The (11-20) surface of PbCdTe2 (R-3m) (11.2 Å film) was studied in RPBE, where its conduction band minimum below the vacuum level equals 4.3 eV.
Within DFT (LDA), P at the S position (P_S) in orthorhombic Ti2SeS (Pmm2) (+1.2% biaxial strain in the (010) plane ({11-20} of the parent hexagonal lattice), 1 in 8 substituted) is found to have an a-axis lattice constant of 3.243 Å, a length of lattice vector b of 3.284 Å, a unit-cell edge length c of 5.748 Å, an average distance from the impurity site to the 6 nearest atoms of 2.468 Å and an atomic volume change ΔΩ/Ω_0 of 0.227 %.
tetragonal TiNiSi2 (P4/mmm) was studied in DFT-PBEsol, where its a-axis lattice constant equals 3.770 Å and its unit-cell edge length c equals 3.500 Å.
cubic Zn3CdO4 (P-43m) was studied in AM05, where its incompressibility equals 159 GPa.
Within DFT-PBEsol, the (010) surface of orthorhombic ZrSiC2 (Pmc2_1) (slab thickness = 12.5 Å) (remark: doubtful: it includes the strain energy of another functional's geometry) is found to have a surface energy σ of 2.1 J m-2.
orthorhombic Na3TaNb2O9 (Amm2) was studied in DFT (r2SCAN), where its ρ_calc equals 5.177 g/cc, its mean nearest-neighbour distance equals 2.021 Å, its a-axis lattice constant equals 3.923 Å, its length of lattice vector b equals 16.79 Å, its unit-cell edge length c equals 5.647 Å and its mean separation ⟨d⟩ between sodium and its 12 closest neighbors equals 2.810 Å.
The (111) surface of PtCu3 (Pm-3m) (8.6 Å film) was studied in DFT-PBE, where its work function equals 5.0 eV.
Within MACE-MPA-0+D3(BJ) (machine-learned potential), rhombohedral In5P2As3 (R3m) is found to have an incompressibility of 63 GPa.
The (010) surface of monoclinic SnGeO4 (P2_1/c) (slab thickness = 5.0 Å) was studied in PBE0@PBE, where its conduction band minimum below the vacuum level equals 5.9 eV.
trigonal Al2AsSb (P3m1) was studied in DFT-PBEsol, where its atomic volume equals 26 Å³ per atom.
Within DFT-PBEsol, the (100) surface of TaWO4 (Cmmm) (3.5 Å film) is found to have a mean nearest-neighbour distance of 1.955 Å, a film thickness (nucleus to nucleus) of 2.681 Å and a minimum nearest-neighbour distance of 1.923 Å.
Within MACE-MPA-0 (machine-learned potential), C substituting for N (next to 2 Ge and 1 Si) in Ge3Si3N8 (P-6) (1 in 16) is found to have a substitutional energy of 2.7 eV.
trigonal Ti2Si3C5 (P3m1) was studied in DFT-PBE, where its theoretical largest energy gap near the Fermi level equals 1.247 eV and its theoretical occupied-unoccupied gap equals 1.247 eV.
The (100) surface of orthorhombic HfNiSi2 (Pmn2_1) (slab thickness = 5.8 Å) was studied in DFT-PBEsol, where its DOS near E_F (about ±0.2 eV) equals 0.605 states/eV per atom.
Within DFT-PBE, the (010) surface of monoclinic HgZn3S4 (Cm) (slab thickness = 7.9 Å) is found to have a surface energy σ of 0.3 J m-2.
The (110) surface of tetragonal IrPd (P4/mmm) (slab thickness = 5.8 Å) was studied in DFT-PBEsol, where its theoretical energy gap equals 0.0 eV.